compound, functional, remark, electron barrier [eV], hole barrier [eV]
"C49-TiSi2 contact to Si(110), with P segregated at the interface", r2SCAN with HSE06 band edges, this method failed its lab check, 0.37, 0.75